ωB97M-V//ωB97X-D3(BJ) predicts that the gas-phase insertion reaction of SiF2 with MoCl4 giving Mo(SiClF2)Cl3 (remark: this method missed its lab check on transition metals' reaction enthalpies) has a reaction enthalpy at 298 K of -145.9 kJ/mol, a Gibbs energy of reaction at 100 °C and 1 bar of -86.5 kJ/mol, a Gibbs energy of reaction at 200 °C and 1 bar of -69.8 kJ/mol, a Gibbs energy of reaction at 300 °C and 1 bar of -53.3 kJ/mol and a Gibbs energy of reaction at 400 °C and 1 bar of -36.7 kJ/mol.
ωB97M-V//ωB97X-D3(BJ) gives the gas-phase ligand exchange Ga(CH3)3 + SiH2I2 → Ga(CH3)2I + SiH2ICH3 (remark: not checked against measurements) a reaction enthalpy at 298 K of -88.8 kJ/mol, a Gibbs energy of reaction at 100 °C and 1 bar of -90.7 kJ/mol, a Gibbs energy of reaction at 200 °C and 1 bar of -91.7 kJ/mol, a Gibbs energy of reaction at 300 °C and 1 bar of -92.7 kJ/mol and a Gibbs energy of reaction at 400 °C and 1 bar of -93.7 kJ/mol.
PW6B95-D3(BJ)//ωB97X-D3(BJ) predicts that the protolytic elimination of H2 from IrH(CO)4 + HCl to form IrCl(CO)4 in the gas phase (remark: the same calculation in ωB97M-V missed its lab check on transition metals' reaction enthalpies) has a reaction enthalpy at 298 K of 12.6 kJ/mol.
PBE0-D3(BJ)//ωB97X-D3(BJ) gives the abstraction reaction TaF5 + SiCl3 → TaF4 + SiCl3F in the gas phase (remark: the same calculation in ωB97M-V missed its lab check on transition metals' reaction enthalpies; strong spin-orbit coupling is left out) a reaction enthalpy at 298 K of -55.0 kJ/mol.
CCSD(T)//PBE0-D3(BJ) gives the gas-phase reaction SiH3OCH3 → SiH2OCH3 + H (remark: not checked against measurements) a reaction enthalpy at 298 K of 387.9 kJ/mol.
ωB97M(2)//PBE0-D3(BJ) gives the gas-phase reaction Al(nPr)Cl2 → AlHCl2 + propene (remark: not checked against measurements) a reaction enthalpy at 298 K of 121.5 kJ/mol.
RPBE//PBE0-D3(BJ) gives the gas-phase reaction Al(MeCp)Cl2 → AlHCl2 + cyclo[C(CH2)CHCHCHCH] (remark: not checked against measurements) a reaction enthalpy at 298 K of 147.8 kJ/mol.
ωB97M-V//ωB97X-D3(BJ) predicts that the gas-phase formation of TiCl4 and SiH2ClCH3 from Ti(CH3)Cl3 and SiH2Cl2 via ligand exchange (remark: not checked against measurements) has a reaction enthalpy at 298 K of -60.5 kJ/mol, a Gibbs energy of reaction at 100 °C and 1 bar of -56.2 kJ/mol, a Gibbs energy of reaction at 200 °C and 1 bar of -54.9 kJ/mol, a Gibbs energy of reaction at 300 °C and 1 bar of -53.5 kJ/mol and a Gibbs energy of reaction at 400 °C and 1 bar of -52.0 kJ/mol.
r²SCAN-D4//PBE0-D3(BJ) predicts that the gas-phase reaction Rh(MeCp)(chd) → Rh(cyclo[CH2CHCHCHCHCH]) + MeCpH (MeCpH: 1-methylcyclopentadiene, chd: 1,3-cyclohexadiene) (remark: not checked against measurements; a ground state's spin is unsure) has a reaction enthalpy at 298 K of 357.9 kJ/mol.
ωB97M(2)//PBE0-D3(BJ) predicts that the gas-phase reaction CH3CHCCCH2 → CH2CHCCCH2 + H has a reaction enthalpy at 298 K of 324.6 kJ/mol.
ωB97M(2)//PBE0-D3(BJ) predicts that the gas-phase reaction MoCl4 + NH3 → MoCl3(NH2) + HCl (remark: not checked against measurements) has a reaction enthalpy at 298 K of 44.9 kJ/mol.
PW6B95-D3(BJ)//ωB97X-D3(BJ) gives the protolytic elimination of CH3CHCH2 from Rh(CH2CHCH2)3 + H2O2 to form Rh(CH2CHCH2)2(OOH) in the gas phase (remark: the same calculation in ωB97M-V missed its lab check on transition metals' reaction enthalpies) a reaction enthalpy at 298 K of 28.1 kJ/mol.
PW6B95-D3(BJ)//ωB97X-D3(BJ) predicts that the gas-phase oxidative-addition pathway from RhH(CO)3 + SiH2Cl2 to RhH(SiH2Cl)Cl(CO)3 (remark: the same calculation in ωB97M-V missed its lab check on transition metals' reaction enthalpies) has a reaction enthalpy at 298 K of 12.5 kJ/mol.
ωB97M-V//PBE0-D3(BJ) in PySCF gives the gas-phase reaction SiBr3N(CH3)2 → SiBr3NCH3 + CH3 a reaction enthalpy at 298 K of 364.5 kJ/mol.
r²SCAN-D4//PBE0-D3(BJ) gives the gas-phase reaction HfCl3(NHiPr) → HfHCl3 + HN=CMe2 (remark: not checked against measurements) a reaction enthalpy at 298 K of 216.2 kJ/mol.
CCSD(T)//ωB97X-D3(BJ) gives the vapor-phase conversion of WOCl4 and CO to WCl4 and CO2 via oxygen transfer (remark: the same calculation in ωB97M-V missed its lab check on transition metals' reaction enthalpies; strong spin-orbit coupling is left out) a reaction enthalpy at 298 K of 72.6 kJ/mol.